First-principles data

* tetragonal Mg3Ru (space group P4/mmm, #123): r²SCAN density 4.02 g/cm³, ΔE vs. competing phases 139 meV atom⁻¹, E_coh 2.81 eV per atom, total density of states (TDOS) at EF 0.60 per eV per atom
* triclinic RbHSO4 (space group P1, #1): rev-vdW-DF2 density 2.95 g/cm³, ΔE vs. competing phases 10 meV atom⁻¹ [experiment: RbHSO4 (P21/c): density 2.89 g/cm³ (298 K)]
* monoclinic FeWCl5 (space group C2/m, #12): r²SCAN+U+rVV10 density 4.25 g/cm³, ΔE vs. competing phases 14 meV atom⁻¹
* hexagonal LaCo3Cu2 (space group P6/mmm, #191): r²SCAN density 8.21 g/cm³, ΔE vs. competing phases 58 meV atom⁻¹, E_coh 4.36 eV per atom, total density of states (TDOS) at EF 0.35 per eV per atom
* rhombohedral Pb4Cu3MnO12 (space group R3, #146): r²SCAN density 8.78 g/cm³, ΔE vs. competing phases 70 meV atom⁻¹, E_coh 4.05 eV per atom
* tetragonal CeNb4Ru5 (space group P4/m, #83): r²SCAN density 10.11 g/cm³, ΔE vs. competing phases 129 meV atom⁻¹, E_coh 6.34 eV per atom, total density of states (TDOS) at EF 1.10 per eV per atom
* CsLuS2 (space group P63/mmc): r²SCAN+rVV10 density 5.64 g/cm³, ΔE vs. competing phases -90 meV atom⁻¹, E_coh 4.99 eV per atom
* tetragonal SrIF (space group P4/nmm, #129): r²SCAN density 4.66 g/cm³, ΔE vs. competing phases -47 meV atom⁻¹, E_coh 4.45 eV per atom